[PBE0] La3Mn2Sb3O14 (space group R-3m, no. 166), Ga substituting for Mn (Ga_Mn) (8-fold site), 1 in every 4 substituted: computed gap between filled and empty levels = 1.216 eV, net spin moment of the cell = 16 μB, largest spin moment on one atom = 4.450 μB